{"compound": "α-quartz silica", "system": "interstitial potassium atom, net magnetization 1 μB (q = 0), 0 μB (q = -1), metastable geometry for q = -1", "method": "DFT-HSE06", "remark": "one charge is never the lowest (negative U); such values missed their lab check", "relaxation energy (charge 0, from the geometry of charge -1) [eV]": 1.96, "Huang Rhys factor (charge 0, from the geometry of charge -1)": 44, "effective phonon energy (charge 0, along the 0/-1 configuration coordinate) [meV]": 40, "relaxation energy (charge -1, from the geometry of charge 0) [eV]": 1.45, "Huang Rhys factor (charge -1, from the geometry of charge 0)": 35, "effective phonon energy (charge -1, along the 0/-1 configuration coordinate) [meV]": 35}
{"compound": "atomic F on the (10-10) surface of AlN whose topmost Al and N atoms each carry one NH2 and one H, respectively", "system": "θ = 1.08 nm⁻²", "method": "r2SCAN+rVV10", "net Bader charge on the adsorbate [e]": -0.90, "vacuum level shift on adsorption [eV]": -0.38, "magnitude of the adsorbate's Hirshfeld spin moment [μB]": 0.00}